Computed values

A neutral Mo vacancy (VMo) in YMoO3 (yttrium molybdenum oxide) (space group R-3) (at the Mo-rich extreme) was studied in r2SCAN+U, where its defect formation enthalpy ΔH_f equals 2.76 eV. Ge3N4 (space group P31c) was studied in the study of doping limits (r2SCAN+rVV10, against HSE06's band edges), where its n-type doping limit below the conduction band minimum equals -0.20 eV, its E_pin(p-type) − E_VBM equals 0.90 eV and its higher of the two doping limits, each measured into the gap from its band edge equals 0.90 eV. Mn replacing Al (MnAl) in ordered Al2CSe0.5S0.5 (space group I-4) was studied in the study of a defect (r2SCAN, against HSE06's band edges), where its defect formation energy (DFE) with E_F at the center of the band gap, under defect-favoring growth conditions equals 1.65 eV. Within r²SCAN, the Li-Mg-Sn compound LiMgSn (space group F-43m) (elements: metals) is found to have a minimum swap energy ΔE_swap over pairs of unlike atoms of -0.51 eV. Within r²SCAN, the Mn-Co-Al compound MnCoAl5 (space group Cmcm) is found to have a theoretical density of 4.20 g/cm³, a formation energy with respect to competing phases of 13 meV per atom, a cohesion energy of 4.01 eV per atom and a DOS(E_F) of 0.31 per eV per atom. SmHfF7 (samarium hafnium fluoride) (space group P21) was studied in r²SCAN (remark: 4f moments left out), where its net spin moment equals 0.00 μB per atom. Within PBEsol, Hf2AlC MAX phase is found to have a formation energy of -0.73 eV per atom. CsK2Sc(PO4)2 (space group P-3m1) was studied in r²SCAN, where its net spin moment equals 0.00 μB per atom. HfZr2Sb (hafnium zirconium antimonide) (space group I-4) was studied in r²SCAN, where its formation energy equals -0.54 eV per atom. Ba8Ag7InTe8F8 (space group I-4m2) was studied in r2SCAN+rVV10, where its theoretical density equals 6.47 g/cm³, its formation energy with respect to competing phases equals 45 meV per atom and its cohesion energy equals 4.33 eV per atom. Within HSE06, CuMg2AlSe4 (copper magnesium aluminum selenide) (space group I-4) is found to have a theoretical bandgap energy of 2.75 eV. Within r²SCAN, YCr(BO3)2 (space group R-3) is found to have a formation energy of -2.94 eV per atom.